{"compound": "orthorhombic Na₂HgSn", "space_group": "Cmcm, No. 63", "method": "r2SCAN meta-GGA", "modulus of elasticity in shear [GPa]": 13, "elastic modulus [GPa]": 32}
{"compound": "SrMn(CO3)2", "space_group": "P21/m", "method": "r2SCAN+U", "mean atomic volume [Å3/atom]": 11.5}
{"compound": "monoclinic Co₄Ge₅", "space_group": "C2/m, No. 12", "method": "r2SCAN meta-GGA", "calculated VBM–CBM gap [eV]": 0.00}
{"compound": "monoclinic Mg₂InC", "space_group": "Cm, No. 8", "method": "r2SCAN meta-GGA", "net magnetization [μB/atom]": 0.00}
{"compound": "cubic Dy₂MgS₄", "space_group": "Fd3̄m, No. 227", "method": "GGA-PBEsol", "incompressibility [GPa]": 67}
{"compound": "monoclinic LaTiVN₄", "space_group": "P2₁/c, No. 14", "method": "r2SCAN meta-GGA", "net magnetization [μB/atom]": 0.00}
{"compound": "Fe2MoO4", "space_group": "C2/m", "method": "r2SCAN+U", "remark": "the magnetic order is undecided", "net magnetization [μB/atom]": 0.14, "experiment": "Fe2MoO4 (inverse spinel, Fd-3m): saturation moment per atom = 0.0257 μB (0 K)"}
{"compound": "Cm", "space_group": "P63/mmc", "method": "r2SCAN meta-GGA", "incompressibility [GPa]": 35}
{"compound": "Mn3Co2Ge5", "space_group": "P-3m1", "method": "r2SCAN meta-GGA", "net magnetization [μB/atom]": 1.17}
{"compound": "AgTaSb2Te6", "space_group": "P63/mcm", "method": "r2SCAN+rVV10", "crystallographic density D_x [g/cc]": 7.27, "energy relative to competing phases [meV per atom]": 223, "energy of cohesion [eV per atom]": 3.20, "D(E_F) [per eV per atom]": 0.27}
{"compound": "tetragonal RuSiO₄", "space_group": "I4̄, No. 82", "method": "r2SCAN meta-GGA", "net magnetization [μB/atom]": 0.00}
{"compound": "cubic Fe₃RhO₆", "space_group": "Ia3̄, No. 206", "method": "r2SCAN+U", "modulus of elasticity in shear [GPa]": 78, "elastic modulus [GPa]": 208}
{"compound": "Zr3Cu5", "space_group": "P21", "method": "r2SCAN meta-GGA", "remark": "the magnetic order is undecided", "net magnetization [μB/atom]": 0.01}
{"compound": "cubic Ti₂MnIr", "space_group": "Fm3̄m, No. 225", "method": "r2SCAN meta-GGA", "crystallographic density D_x [g/cc]": 10.22, "energy relative to competing phases [meV per atom]": -97, "energy of cohesion [eV per atom]": 5.61, "D(E_F) [per eV per atom]": 0.20}
{"compound": "Nb10V14InSn7H2", "space_group": "Cmmm", "system": "(111) surface", "method": "r2SCAN meta-GGA", "surface energy σ [J/m²]": 1.88}
{"compound": "rhombohedral Al₂WN₄", "space_group": "R3̄, No. 148", "method": "r2SCAN meta-GGA", "net magnetization [μB/atom]": 0.00}
{"compound": "Ni3Cu3Te", "space_group": "C2/m", "method": "r2SCAN meta-GGA", "ΔE_f [eV per atom]": -0.03}
{"compound": "La2SbSe", "space_group": "R-3m", "method": "r2SCAN meta-GGA", "crystallographic density D_x [g/cc]": 6.23, "energy relative to competing phases [meV per atom]": 3, "D(E_F) [per eV per atom]": 0.43}
{"compound": "triclinic CuGaGeP₃", "space_group": "P1̄, No. 2", "method": "r2SCAN+rVV10", "crystallographic density D_x [g/cc]": 4.39, "energy relative to competing phases [meV per atom]": 56, "energy of cohesion [eV per atom]": 3.86, "D(E_F) [per eV per atom]": 0.06}
{"compound": "monoclinic LiCoBr₂F", "space_group": "C2/m, No. 12", "method": "r2SCAN+U", "ΔE_f [eV per atom]": -1.64}
{"compound": "MnCrVO6", "space_group": "Pc", "method": "r2SCAN+U", "modulus of elasticity in shear [GPa]": 104, "elastic modulus [GPa]": 267}
{"compound": "corundum-type Mg₄Nb₂O₉", "method": "G0W0 with the Bethe-Salpeter equation (from r2SCAN)", "calculated G0W0+BSE optical gap [eV]": 5.13, "energy of the lowest-lying direct excitonic state at the G₀W₀+BSE level [eV]": 5.13, "calculated exciton binding energy E_b accounted for in the optical band gap [eV]": 0.96}
{"compound": "trigonal Cu₂Mo₂Te₅", "space_group": "P3̄, No. 147", "method": "r2SCAN+rVV10", "ΔE_f [eV per atom]": -0.18}
{"compound": "Ba5CuC2O2", "space_group": "Pm", "method": "r2SCAN meta-GGA", "crystallographic density D_x [g/cc]": 4.64, "energy relative to competing phases [meV per atom]": 49, "energy of cohesion [eV per atom]": 4.61, "D(E_F) [per eV per atom]": 0.18}